DFT results

Formula; Space group; System; Functional; Remark; Result
gaseous TaO(NH2); -; name: amidooxotantalum; ωB97M-V//ωB97X-D3(BJ); "not checked against measurements; spin-contaminated; lacks much of the ion's spin-orbit lowering"; EA (adiabatic) 1.00 eV
alpha-Al2O3; R-3c; Pt on Al's site, charge -1, spin 1, about C3 symmetry, nucleus: Al with 6 O at 1.81 to 1.99 Å, 3.59 Å from the atom with the most spin, mean of 3 alike; HSE06; the isotropic part lacks core polarization; "isotropic component of the aluminum-27 hyperfine interaction 1.45 MHz; ²⁷Al dipolar hyperfine coupling b (A∥ = a_iso + 2b) 0.48 MHz"
4H-SiC; P63mc; P on C's site next to Si on C's site, 4H polytype, charge +1, on the C site with 4 Si at 1.88 to 1.90 Å and the C site with 4 Si at 1.89 Å; r2SCAN; such values missed their lab check; "initial-state C 1s core-level binding-energy shift relative to the perfect crystal, averaged over 2 atoms 3.5 Å from the defect center 0.51 eV; initial-state C 1s BE shift vs. pristine bulk (one atom, 3.9 Å from defect center) 0.52 eV; initial-state C 1s core-level binding-energy shift relative to the perfect crystal, averaged over 2 atoms 4.1 Å from the defect center 0.46 eV; initial-state C 1s core-level binding-energy shift relative to the perfect crystal, averaged over 2 atoms 4.5 Å from the defect center 0.41 eV"
amorphous In-Ga-O with In:Ga = 3:1; -; "O atom (bonded to 3 In and 1 Ga; 3.89 Å from the defect) at an O vacancy holding one H (charge +1; as H on metal; the missing O was bonded to 3 In and 1 Ga; nearest metals In at 2.0 Å, In at 2.1 Å, Ga at 2.1 Å, In at 2.7 Å and Ga at 3.7 Å)"; LAK on r2SCAN geometries; "such values missed their lab check; a learned potential made the glass"; C_Q(¹⁷O) 1.45 MHz
loss of one H atom from adsorbed CH3OH to the Ru(0001) surface, leaving CH3O* and H*, at a CO precoverage of 5.9 per nm²; -; 1.02 nm² of surface per periodic cell; rev-vdW-DF2; -; "dTS(O-H), breaking bond 1.49 angstrom; abs(ν_imag) at the TS, rigid slab 762 cm-1; Bader charge on the adsorbate in the transition state (net) -0.28 e; ZPE correction to the forward barrier -0.26 eV"
ZB GaAs; -; Sn_Ga-As_Ga complex, charge 0, spin 1/2, about Cs symmetry, nucleus: As with 3 As at 2.51 Å, part of the defect and with the most spin; r2SCAN on HSE06 geometries; "the isotropic part lacks core polarization; in a test radical the isotropic part was over 25% off the all-electron value"; "isotropic part of the ⁷⁵As hyperfine interaction 1014 MHz; axial hyperfine interaction parameter b for ⁷⁵As (where A∥ = a + 2b) 133 MHz"
c-In2O3; -; Tc_In center, In site in a shell of 6 O, mean radius 2.18 Å, charge states +2 and +1 with net moments of 2 μB and 3 μB respectively, the +2 state being metastable; HISS; such values missed their lab check; emission linewidth at 0 K for electron capture by the +2 charge state 0.57 eV
zircon (ZrSiO4); -; H_i-Al_Si complex, charge +1, spin 1/2, about C1 symmetry, nucleus: Zr with 8 O at 2.06 to 2.32 Å, 2.23 Å from the atom with the most spin; DD-PBE0 on HSE06 geometries; the isotropic part lacks core polarization; ⁹¹Zr anisotropic hyperfine coupling constant b (A∥ = a + 2b) 0.56 MHz
amorphous phase of In-Ga-Zn-O with 1:1:4 cation stoichiometry; -; "Zn atom (neighbours O at 1.88, 2.01 and 2.02 Å; H at 1.63 Å; nearest metal Zn at 2.72 Å; 1.63 Å from the defect) at an O vacancy with one H 3.4 Å away (charge -1; as H on metal; the missing O was bonded to 1 Ga and 2 Zn; the metals nearest to the vacant site are Zn at 1.6 Å, Zn at 1.7 Å, Zn at 2.1 Å, Zn at 2.2 Å and Zn at 3.3 Å)"; LAK on r2SCAN geometries; "such values missed their lab check; a learned potential made the glass; it may ionize in a larger cell; metals trap two of the electrons, and in HSE06 such forms are almost never as stable as charge +1; includes a lasting rearrangement of the glass"; "zinc-67 quadrupolar coupling C_Q 18.2 MHz; asymmetry parameter of the nuclear quadrupole interaction 0.80"
reaction 1/2 [Cu(iPr-amd)]2(g) + 7/6 AlCl3(g) → Cu(s) + 7/6 AlCl(g) + CH3CH(CH3)NCHCH3(g) + 2/3 CH2CCH2(g) + HCN(g) + 7/3 HCl(g); -; iPr-amd: N,N'-diisopropylacetamidinate; rev-vdW-DF2; this method missed its lab check, putting depositions too far uphill; "reaction energy (electronic) 7.45 eV; free energy of reaction, ΔGr, at 200 °C and a partial pressure of 1 bar for each gas 3.51 eV; free energy of reaction, ΔGr, at 300 °C and a partial pressure of 1 bar for each gas 2.79 eV; free energy of reaction, ΔGr, at 400 °C and a partial pressure of 1 bar for each gas 2.08 eV"
wurtzite AlN; -; Au_Al center, total spin moment of 2 μB in the 0 charge state and 1 μB in the -1 charge state; HSE06; "from an extrapolated curve; such barriers missed their lab check, and real ones can be far lower"; hole capture barrier Eb (classical, CCD, initial charge state q = -1) 1.14 eV
gas-phase protolysis Rh(MeCp)(chd) + HCOOH → Rh(HCOO)(chd) + MeCpH; -; MeCpH: 1-methylcyclopentadiene, chd: 1,3-cyclohexadiene; transition-state theory with Eckart tunneling on r2SCAN-D4//ωB97X-D3(BJ); the same calculation in ωB97M-V missed its lab check on rates; "log10 rate constant (cm3 molecule-1 s-1, 100 °C, high-P limit) -26.6; log10 rate constant (cm3 molecule-1 s-1, 200 °C, high-P limit) -24.1; log10 rate constant (cm3 molecule-1 s-1, 300 °C, high-P limit) -22.5; log10 rate constant (cm3 molecule-1 s-1, 400 °C, high-P limit) -21.3"
CH3C(C)NC adsorbed on Al/Co-terminated CoAl(110) precovered with 3.3 AlCl per nm²; -; 0.91 nm² cell; optB88-vdW//rev-vdW-DF2; the same calculation in rev-vdW-DF2 missed its lab check on clean surfaces; formation energy (gas-phase references: CH4, NH3, H2) 4.45 eV
amorphous SiO2 with 4.1 F per nm²; -; etch step (*O)3SiF + Cl(g) → (*O)2SiClF + *O• (Cl• breaking the Si-O back bond, from the Si side), at a site where one Si atom starts bonded to F at 1.56, O at 1.61, O at 1.62, O at 1.63 Å, 1.45 nm² cell; transition-state theory on r2SCAN+rVV10; "this method missed its lab check on barriers; one patch of a glass that a learned potential made; one site of one small amorphous model; semilocal DFT tends to lower or remove radicals' barriers; the surface is metastable, as it has a lower form; without the halogen atom's spin-orbit coupling"; "base-10 logarithm of the forward rate per unoccupied site in s⁻¹, from the gas at 1 Torr, 25 °C -9.3; base-10 logarithm of the forward rate per unoccupied site in s⁻¹, from the gas at 1 Torr, 250 °C -3.7; base-10 logarithm of the forward rate per unoccupied site in s⁻¹, from the gas at 1 Torr, 600 °C -0.6"
the reaction CH2CHCHC* → CHCHCHC* + H* on Al/Cu-terminated θ-CuAl2(101); -; -; harmonic transition-state theory on optB88-vdW//rev-vdW-DF2; the same calculation in rev-vdW-DF2 missed its lab check on barriers; log10 of the reverse rate constant in s⁻¹ at 300 °C, per site at unit coverages 6.4
entrance-channel complex for gas-phase formation of GeH3SiHI2 from SiH2I2 and GeH2 by insertion; -; multiplicity = 1; ωB97X-D3(BJ); -; "relative entropy at 298 K and 1 bar (vs. separated reactants) -139.7 J/(mol K); iodine–germanium interatomic distance for the additional bond joining the reactants 2.82 angstrom; bond order (Mayer) of the additional I···Ge bonding interaction between the reactants 0.47; Hirshfeld fragment charge (first reactant) 0.18 e"
layered hexagonal (held flat) GaN with Zn on 25% of the cation sites and Sn on 25% of the cation sites; -; stress-free, one quasi-random Ga24Zn12Sn12N48 cell; PBEsol; not checked against measurements; "a-axis lattice constant 3.413 angstrom; c-axis length 4.835 angstrom"
hexagonal GaN; -; Va_N-Mn_Ga complex, charge +3, spin 2, about Cs symmetry, nucleus: Ga with 4 N at 1.92 to 1.99 Å, 3.13 Å from the atom with the most spin, mean of 2 alike; PBEsol on HSE06 geometries; the sign means little, as η is near 1; ⁶⁹Ga quadrupole coupling constant 15.5 MHz
monoclinic (P21/c) HfO2 with Sr on 6.25% of the cation sites and Nb on 12.5% of the cation sites; -; stress-free, one quasi-random Hf26Nb4Sr2O64 cell; LDA; -; "mean static dielectric constant at fixed strain 19.1; lowest principal static κ at fixed strain 15.3; ε2^S (static, ε1^S ≤ ε2^S ≤ ε3^S, principal values) 20.3; largest eigenvalue of the static dielectric tensor at fixed strain 21.9"
RuTi; Pm-3m; Zr diffusing by the vacancy mechanism, initial Zr substitution on the Ru sublattice with an Ru vacancy, most stable pair places Zr on a Ti site, chemical-potential bounds set by the pure elements or zero vacancy formation energy, no other compounds considered; PBEsol on r2SCAN geometries; "the same calculation in r2SCAN missed its lab check; a structure wasn't relaxed in its final electronic state; may not be converged with the cell's size; an upper bound; diffusion in real samples may be far faster"; "Ea for diffusion, equilibrium cv, Ru-rich 6.68 eV; Ea for diffusion, equilibrium cv, Ti-rich 5.17 eV"
single Cl atom on free-standing monolayer hexagonal BN with a one-ring nanopore of six missing atoms, rimmed by 6 atoms each with one H; -; at its landing site; r2SCAN+rVV10; -; "highest harmonic vibrational frequency of the guest (sheet fixed) 300 cm-1; 2nd largest harmonic wavenumber from the guest-only partial Hessian (sheet frozen) 170 cm-1; ω_harm of the guest (3rd highest mode, frozen sheet) 104 cm-1"
formation of AlI2* and I* from AlI3* on the Al/Ir-terminated IrAl(110) slab with Cl preadsorbed at an areal density of 7.8 nm⁻²; -; 1.02 nm² of surface per periodic cell; rev-vdW-DF2; "the barrier may be too high, as the path starts above the reactants' lowest state; the saddle is mainly another motion than the bond's breaking"; "dTS(Al-I), breaking bond 2.70 angstrom; abs(ν_imag) at the TS, rigid slab 16 cm-1; Bader charge on the adsorbate in the transition state (net) 0.49 e; ZPE correction to the forward barrier -0.01 eV"
amorphous In-Zn oxide (In:Zn = 1:2); -; "Zn atom (bonded to 5 O; 3.55 Å from the defect) at interstitial H (charge -1; as a hydroxyl; nearest metals Zn at 2.2 Å, Zn at 2.4 Å, Zn at 2.5 Å, Zn at 2.5 Å and Zn at 2.6 Å)"; r2SCAN; "such values missed their lab check; a learned potential made the glass; it may ionize in a larger cell; metals trap two of the electrons, and in HSE06 such forms are almost never as stable as charge +1; includes a lasting rearrangement of the glass"; "zinc-67 quadrupolar coupling C_Q 17.3 MHz; asymmetry parameter of the nuclear quadrupole interaction 0.71"
Ir(acac)(CO)2 adsorbed on Ir(211) precovered with 1.6 acac per nm²; -; 1.82 nm² cell, acac: acetylacetonate; rev-vdW-DF2; "the layer rearranges into a higher form than its reference, and a lower one may exist; the layer has a lower arrangement that the search missed; the search may have missed a lower arrangement of the layer"; "net Bader charge of the adsorbate -0.39 e; Δφ on adsorption 0.10 eV; largest harmonic frequency of the adsorbed species 3071 cm-1"